Calculated properties

orthorhombic As1 Cu1 K2 in Cmcm, orthorhombic (at 1.5 GPa) was studied in GGA-PBE (remark: without LO-TO splitting), where its top zone-centre optical mode equals 277 cm⁻¹. Within MACE-MPA-0 (machine-learned potential), rhombohedral La4 O9 Y2 in R3, rhombohedral (-1% biaxial strain in the (0001) plane) (remark: without LO-TO splitting) is found to have a top zone-centre optical mode of 517 cm⁻¹. orthorhombic K2 Pt1 S1 Se1 in Pmmm, orthorhombic (-0.8% biaxial strain in the (001) plane) was studied in LDA (remark: without LO-TO splitting), where its top zone-centre optical mode equals 351 cm⁻¹. Within GGA-PBE, cubic Cu3 Pt1 in Pm-3m, cubic (remark: without LO-TO splitting) is found to have a top zone-centre optical mode of 222 cm⁻¹.